First-principles data

## MgSnO₂ in P2₁/m, (010) face, 3.6-Å-thick slab
MACE-MPA-0 (machine-learned potential) results
surface energy per unit area: 0.66 J m⁻²

## β-Sn in I4₁/amd, (110) face, 10.5-Å-thick slab
PBEsol results
remark: doubtful: it includes the strain energy of another functional's geometry
surface energy per unit area: 0.62 J m⁻²
measured: Sn (I41/amd): mean surface energy = 0.68 J/m² (polycrystal)

## HfTiN2 in P4/mmm, (110) surface, 4.4 Å film
PBEsol results
surface energy per unit area: 1.62 J m⁻²

## In3AlGaAs5 in Cm, (010) surface, 8.4 Å film
PET-OMat-S+D3(BJ) (machine-learned potential) results
surface energy per unit area: 0.72 J m⁻²